{"compound": "Ba4PtNi", "space_group": "C2/m", "method": "PBEsol", "density of states within about 0.2 eV of the Fermi level [states/eV per atom]": 0.479}
{"compound": "Rb2GeBr2I2", "space_group": "I4/mmm, tetragonal", "method": "vdW-DF2", "remark": "doubtful: it includes the strain energy of another functional's geometry", "formation energy [eV/atom]": -1.57}